compound, symmetry, theory, cohesive energy correction ΔE_coh from AFQMC [eV per atom]
chalcopyrite CuInS₂, I4̄2d, AFQMC on cohesion (against r²SCAN), 0.05
pseudobrookite-type Sc₂TiO₅, -, AFQMC on cohesion (against r²SCAN), -0.15
NaYZn₂F₈, I422, AFQMC on cohesion (against r²SCAN), -0.01
BaCa2Sb2, P-3m1, AFQMC on cohesion (against r²SCAN+rVV10), -0.29
Ca₃AsCl₃, Pm3̄m, AFQMC on cohesion (against r²SCAN), -0.10
antifluorite Mg₂Ge, -, AFQMC on cohesion (against r²SCAN), -0.05
SnSbSe, C2/m, AFQMC on cohesion (against r²SCAN+rVV10), -0.02
K2TeBr4, I4/mmm, AFQMC on cohesion (against r²SCAN+rVV10), -0.04
K₂CuP, Cmcm, AFQMC on cohesion (against r²SCAN+rVV10), -0.19
MgTiN2, R-3m, AFQMC on cohesion (against r²SCAN), -0.06
Sr₃Al₂O₆, I4/mmm, AFQMC on cohesion (against r²SCAN), -0.08
CsAg₂Cl₃, Immm, AFQMC on cohesion (against r²SCAN+rVV10), -0.09
Bi₂O₃, P3̄m1, AFQMC on cohesion (against r²SCAN), 0.07
Sb2O5, C2/c, AFQMC on cohesion (against r²SCAN), -0.04
Li₂CdGeSe₄, I4̄, AFQMC on cohesion (against r²SCAN), 0.09
cubic BaF2, Fm-3m, AFQMC on cohesion (against r²SCAN+rVV10), -0.20
CaMg₂Sb₂, P3̄m1, AFQMC on cohesion (against r²SCAN), 0.02
KGeON, Pca2₁, AFQMC on cohesion (against r²SCAN), 0.05
MgTe, Fm-3m, AFQMC on cohesion (against r²SCAN+rVV10), -0.14
BaSn₃S₄, Pm, AFQMC on cohesion (against r²SCAN+rVV10), -0.10
Mg2ZnAs2, P3m1, AFQMC on cohesion (against r²SCAN+rVV10), -0.21
wurtzite ZnSe, -, AFQMC on cohesion (against r²SCAN), 0.02
CaCd₃O₄, Cmmm, AFQMC on cohesion (against r²SCAN), -0.04
diamond cubic Si, Fd-3m, AFQMC on cohesion (against r²SCAN+rVV10), -0.06
CdSc2O4, Fd-3m, AFQMC on cohesion (against r²SCAN), -0.03
SrZn₂N₂, P3̄m1, AFQMC on cohesion (against r²SCAN), -0.03
Bi₂Sn₂Te₂S₃, P3̄m1, AFQMC on cohesion (against r²SCAN+rVV10), -0.01
AlSbO3, R-3, AFQMC on cohesion (against r²SCAN), 0.00
double perovskite Ba₂MgMoO₆, -, AFQMC on cohesion (against r²SCAN), -0.02
rhombohedral GaF₃, -, AFQMC on cohesion (against r²SCAN), -0.02
SrGe(BO₃)₂, R3̄, AFQMC on cohesion (against r²SCAN), -0.04
SrAuO₂, C2/m, AFQMC on cohesion (against r²SCAN), -0.08